formula; space group; theory; bulk elastic modulus [GPa]
MgSc₂Se₂Te₂; C2, #5; DFT-r2SCAN; 22
In₂Al₄As₃P₃; P3m1, #156; DFT-PBEsol; 73